| compound | symmetry | method | result |
|---|---|---|---|
| MnCaC | P4/nmm | r²SCAN+rVV10 | interband ε2 (0.5 eV) 73; interband ε2 (0.75 eV) 31; interband ε2 (1 eV) 24; interband ε2 (1.25 eV) 18; interband ε2 (1.5 eV) 16; interband ε2 (2 eV) 9.5 |
| SnCsI₄ | Cmcm | r²SCAN+rVV10 | interband ε2 (0.5 eV) 0.69; interband ε2 (0.75 eV) 2.3; interband ε2 (1 eV) 3.9; interband ε2 (1.25 eV) 3.3; interband ε2 (1.5 eV) 1.8; interband ε2 (2 eV) 1.5 |
| Ni₂HfYAs₂ | P6₃/mmc | r2SCAN meta-GGA | interband ε2 (0.5 eV) 14; interband ε2 (0.75 eV) 15; interband ε2 (1 eV) 15; interband ε2 (1.25 eV) 17; interband ε2 (1.5 eV) 15; interband ε2 (2 eV) 13 |
| Nb3MoCo2 | Fmm2 | r2SCAN meta-GGA | interband ε2 (3 eV) 23; interband ε2 (5 eV) 12 |
| AuAgMgSc | F4̄3m | r2SCAN meta-GGA | interband ε2 (0.5 eV) 90; interband ε2 (0.75 eV) 54; interband ε2 (1 eV) 23; interband ε2 (1.25 eV) 11; interband ε2 (1.5 eV) 7.3; interband ε2 (2 eV) 7.5 |
| La2YAu2Zn2Si4 | Immm | r2SCAN meta-GGA | interband ε2 (3 eV) 15; interband ε2 (5 eV) 8.8 |
| Pd₄YAs₂ | P4₂/mnm | r2SCAN meta-GGA | interband ε2 (0.5 eV) 72; interband ε2 (0.75 eV) 54; interband ε2 (1 eV) 39; interband ε2 (1.25 eV) 25; interband ε2 (1.5 eV) 19; interband ε2 (2 eV) 15 |
| AgBiTe2 | R-3m | r²SCAN+rVV10 | interband ε2 (0.5 eV) 0.00; interband ε2 (0.75 eV) 0.00; interband ε2 (1 eV) 0.00; interband ε2 (1.25 eV) 0.98; interband ε2 (1.5 eV) 18; interband ε2 (2 eV) 88 |
| ZnIr₂LaCa | Imm2 | r2SCAN meta-GGA | interband ε2 (3 eV) 14; interband ε2 (5 eV) 6.0 |
| hexagonal NiCoP | P6̄2m | r2SCAN meta-GGA | interband ε2 (3 eV) 15; interband ε2 (5 eV) 7.8 |
| RhNiLaGe₂ | I4̄m2 | r2SCAN meta-GGA | interband ε2 (0.5 eV) 46; interband ε2 (0.75 eV) 30; interband ε2 (1 eV) 22; interband ε2 (1.25 eV) 16; interband ε2 (1.5 eV) 14; interband ε2 (2 eV) 14 |
| Pt₂ScLaSi₂ | P3̄m1 | r2SCAN meta-GGA | interband ε2 (3 eV) 12; interband ε2 (5 eV) 9.6 |
| Ag4Se2S | C2/m | r2SCAN meta-GGA | interband ε2 (3 eV) 5.6; interband ε2 (5 eV) 9.2 |
| Ca2Zn3Ge | Fmmm | r2SCAN meta-GGA | interband ε2 (3 eV) 9.5; interband ε2 (5 eV) 5.4 |
| ZnRhNi | P3̄m1 | r2SCAN meta-GGA | interband ε2 (3 eV) 13; interband ε2 (5 eV) 6.3 |
| Fe₁₅Mn | Pm3̄m | r2SCAN meta-GGA | interband ε2 (0.5 eV) 81; interband ε2 (0.75 eV) 44; interband ε2 (1 eV) 42; interband ε2 (1.25 eV) 42; interband ε2 (1.5 eV) 33; interband ε2 (2 eV) 19 |
| Sn₆Nb₆La | Immm | r2SCAN meta-GGA | interband ε2 (3 eV) 16; interband ε2 (5 eV) 13 |
| SnMgCa₂N | P4/mmm | r2SCAN meta-GGA | interband ε2 (3 eV) 14; interband ε2 (5 eV) 5.9 |
| Ga₃Ni₄Ta | R3̄m | r2SCAN meta-GGA | interband ε2 (3 eV) 16; interband ε2 (5 eV) 10 |
| AgCu₂Ba | R3̄m | r2SCAN meta-GGA | interband ε2 (0.5 eV) 67; interband ε2 (0.75 eV) 50; interband ε2 (1 eV) 30; interband ε2 (1.25 eV) 15; interband ε2 (1.5 eV) 11; interband ε2 (2 eV) 7.8 |
| InCaK₂Sb₂ | Ibam | r²SCAN+rVV10 | interband ε2 (3 eV) 9.1; interband ε2 (5 eV) 4.6 |
| Bi₅InCa₂ | Cmmm | r²SCAN+rVV10 | interband ε2 (3 eV) 9.0; interband ε2 (5 eV) 5.3 |
| AuSc₄C₃ | P6₃/mmc | r2SCAN meta-GGA | interband ε2 (3 eV) 6.4; interband ε2 (5 eV) 5.2 |
| In₄Ni₂La₃ | C2/m | r2SCAN meta-GGA | interband ε2 (3 eV) 12; interband ε2 (5 eV) 6.8 |